r²SCAN run on missing O atom with N added, near the boundary of amorphous SiO2 on amorphous InGaZnO4 (model 2), d_int = 0.5 Å (in a-SiO2, from interface #2) (remark: one site in one model; shallow levels aren't counted; includes a wider rearrangement of the stack) finished: q(EF = E_VBM), a-InGaZnO4 = 3 e, stable charge state with the Fermi level at the conduction band minimum of a-InGaZnO4 = -1 e
HISS run on F_O in amorphous In-Ga-Zn-O (In:Ga:Zn = 3:1:2), O site coordinated by one Ga (1.85 Å), two Zn (2.02, 2.05 Å) and one In (2.11 Å) in the pristine host (remark: a learned potential made the glass; not checked against measurements; one site in one model; the ion has left its site, so it's more like an interstitial near a neutral vacancy; includes a lasting rearrangement of the glass) finished: trap depth Ec − Et (+/−) = -0.58 eV